SrBi$_3$, (111) slab, about 12 Å thick; PBEsol (remark: doubtful); density of states within about 0.2 eV of the Fermi level 0.673 states/eV per atom